Q: What does DFT-r2SCAN give for a-La<sub>0.61</sub>Al<sub>0.39</sub>O<sub>1.39</sub>N<sub>0.073</sub> (remark: a learned potential made the glass)?
A: The total dielectric constant (electronic + ionic) is 19.4.

Task: estimate the DFT-r2SCAN result for Co<sub>64</sub>B<sub>18</sub>P<sub>18</sub> metallic glass (remark: a learned potential made the glass).
Answer: material density 7.570 g cm⁻³, average coordination number Z 11.1, average bond length d<sub>avg</sub> 2.369 Å and ΔE<sub>f</sub> -0.144 eV atom⁻¹

Q: What does DFT-r2SCAN give for amorphous Hf93Ge7 oxide (remark: a learned potential made the glass)?
A: The total dielectric constant (electronic + ionic) is 17.8.

Task: estimate the r²SCAN with HSE06's shift result for a-Si<sub>67</sub>H<sub>33</sub> (at.%, 2.074 g/cm3) (remark: a learned potential made the glass; this method failed a lab check: refractive index).
Answer: refractive index (633 nm) 3.541

Task: estimate the r²SCAN with HSE06's shift result for amorphous 58ZrO<sub>2</sub>·30TiO<sub>2</sub>·12SiO<sub>2</sub> (remark: a learned potential made the glass).
Answer: calculated Tauc-plot optical bandgap 4.42 eV and refractive index (633 nm) 2.175

Q: What does DFT-r2SCAN give for amorphous Co80Hf20 (remark: a learned potential made the glass)?
A: The material density is 10.74 g cm⁻³, the average bond length d<sub>avg</sub> is 2.632 Å and the ΔE<sub>f</sub> is -0.0582 eV atom⁻¹.

Q: What does r²SCAN+rVV10 give for amorphous 81HfO<sub>2</sub>·19Ta<sub>2</sub>O<sub>5</sub> (remark: a learned potential made the glass)?
A: The material density is 9.089 g cm⁻³, the Young modulus is 136 GPa, the average cation coordination is 6.37, the average bond length d<sub>avg</sub> is 2.078 Å and the ΔE<sub>f</sub> is -3.49 eV atom⁻¹.

Task: estimate the DFT-r2SCAN result for Co<sub>59</sub>Ta<sub>20</sub>Fe<sub>15</sub>B<sub>6</sub> metallic glass (remark: a learned potential made the glass).
Answer: material density 11.00 g cm⁻³, average coordination number Z 12.3, average bond length d<sub>avg</sub> 2.577 Å and ΔE<sub>f</sub> 0.0386 eV atom⁻¹

Q: What does DFT-r2SCAN give for Co<sub>63</sub>Fe<sub>24</sub>Y<sub>7</sub>Ta<sub>6</sub> metallic glass (remark: a learned potential made the glass)?
A: The material density is 8.723 g cm⁻³, the average coordination number Z is 12.4, the average bond length d<sub>avg</sub> is 2.629 Å and the ΔE<sub>f</sub> is 0.0507 eV atom⁻¹.

Task: estimate the r²SCAN with HSE06's shift result for amorphous 23.1Al<sub>2</sub>O<sub>3</sub>·46.2SiO<sub>2</sub>·20Y<sub>2</sub>O<sub>3</sub>·10.8P<sub>2</sub>O<sub>5</sub> (remark: a learned potential made the glass).
Answer: calculated Tauc-plot optical bandgap 6.49 eV and refractive index (633 nm) 1.656

Task: estimate the r²SCAN+rVV10 result for a-Si<sub>0.51</sub>Al<sub>0.38</sub>La<sub>0.11</sub>O<sub>0.859</sub>N<sub>0.597</sub> (remark: a learned potential made the glass).
Answer: material density 3.557 g cm⁻³, Young modulus 164 GPa, average cation coordination 4.49, average bond length d<sub>avg</sub> 1.914 Å and ΔE<sub>f</sub> -2.34 eV atom⁻¹

Task: estimate the r²SCAN with HSE06's shift result for amorphous 59.4SnO<sub>2</sub>·21.2In<sub>2</sub>O<sub>3</sub>·19.4GeO<sub>2</sub> (remark: a learned potential made the glass).
Answer: calculated Tauc-plot optical bandgap 2.36 eV and refractive index (633 nm) 2.055

Q: What does r²SCAN with HSE06's shift give for a-Ge<sub>29</sub>Sb<sub>18</sub>S<sub>53</sub> (remark: a learned potential made the glass)?
A: The refractive index (1550 nm) is 3.019.

Q: What does r²SCAN+rVV10 give for amorphous 52.6SnO<sub>2</sub>·16.7Al<sub>2</sub>O<sub>3</sub>·11.5In<sub>2</sub>O<sub>3</sub>·19.2ZnO (remark: a learned potential made the glass)?
A: The material density is 5.776 g cm⁻³, the Young modulus is 125 GPa, the average cation coordination is 5.25, the average bond length d<sub>avg</sub> is 2.014 Å and the ΔE<sub>f</sub> is -2.09 eV atom⁻¹.

Task: estimate the DFT-r2SCAN result for Co<sub>74</sub>Ta<sub>13</sub>B<sub>13</sub> metallic glass (remark: a learned potential made the glass).
Answer: material density 10.33 g cm⁻³, average coordination number Z 12.2, average bond length d<sub>avg</sub> 2.498 Å and ΔE<sub>f</sub> 0.0178 eV atom⁻¹

Q: What does r²SCAN with HSE06's shift give for amorphous 35.8HfO<sub>2</sub>·17.9Ta<sub>2</sub>O<sub>5</sub>·31.8ZrO<sub>2</sub>·14.6La<sub>2</sub>O<sub>3</sub> (remark: a learned potential made the glass)?
A: The calculated Tauc-plot optical bandgap is 5.00 eV and the refractive index (633 nm) is 2.106.